Simulation summary

Task: estimate the r²SCAN result for an O atom (neighbours Ga at 1.88 Å (which has 5 O), Zn at 1.88 Å (3 O), In at 2.13 Å (5 O); 2.53 Å from the defect) at an O vacancy holding two H (charge +1; as two H on metals; the missing O was bonded to 2 Ga and 2 Zn; nearest metals Ga at 1.8 Å, Zn at 2.1 Å, Ga at 2.7 Å, Zn at 3.0 Å and Zn at 3.6 Å) in low-density a-InGaZnO₄ model with ρ = 5.24 g·cm⁻³ (remark: a learned potential made the glass; the structure isn't a minimum in HSE06; this form is never the stable one in HSE06).
Answer: isotropic ¹⁷O hyperfine constant a_iso -37.0 MHz, ¹⁷O hyperfine principal value (smallest in magnitude) -6.0 MHz, principal value of A(¹⁷O) with the second-largest magnitude -7.0 MHz and ¹⁷O hyperfine principal value (largest in magnitude) -97.0 MHz